{"formula": "As1 Bi1 O1 S2", "sg": "Ima2", "xc": "PBEsol", "remark": "doubtful", "mean distance between the arsenic site and the 2 closest atoms [angstrom]": 2.037}
{"formula": "Ca3Ga2As4", "sg": "C2/c", "xc": "r2SCAN", "mean distance between the arsenic site and the 2 closest atoms [angstrom]": 2.481}